Crystal	System	Functional	Remark	log₁₀ of the reaction probability per gas-surface collision at 300 °C, without blocking by the layer
the reaction HCOOH* → COOH* + H* on Ir(111) precovered with 11.6 F per nm²	1.03 nm² cell	harmonic transition-state theory on r²SCAN+rVV10//rev-vdW-DF2	the same calculation in rev-vdW-DF2 missed its lab check on clean surfaces' barriers; any barrier to entering the layer is left out	0.0